DFT results

- formation of [RhH(acac)F] from [Rh(acac)] and HF by gas-phase oxidative addition, acac: acetylacetonate: ωB97M-V//ωB97X-D3(BJ) (remark: this method missed its lab check on activation energies; a ground state's spin is unsure) activation enthalpy at 298 K relative to the separated reactants on the triplet surface 62.0 kJ/mol
- gas-phase protolysis Si(CH3)3(N(CH3)2) + CH3SH → Si(CH3)2(N(CH3)2)(SCH3) + CH4: r2SCAN-D4//ωB97X-D3(BJ) (remark: the same calculation in ωB97M-V missed its lab check on activation energies) Δ‡H at 298 K (singlet PES, referenced to separated reactants) 180.1 kJ/mol
- the gas-phase protolysis Pt(CH3O)(CH3)(cod) + CH3OH → Pt(CH3O)2(cod) + CH4, cod: 1,5-cyclooctadiene: PBE0-D3(BJ)//ωB97X-D3(BJ) (remark: the same calculation in ωB97M-V missed its lab check on activation energies) Δ‡H at 298 K (singlet PES, referenced to separated reactants) 150.8 kJ/mol
- the gas-phase ligand exchange Mo(CH3)2F4 + Al(CH3)3 → Mo(CH3)3F3 + Al(CH3)2F: PBE0-D3(BJ)//ωB97X-D3(BJ) (remark: not checked against measurements; a lower saddle may exist) Δ‡H at 298 K (singlet PES, referenced to separated reactants) -29.3 kJ/mol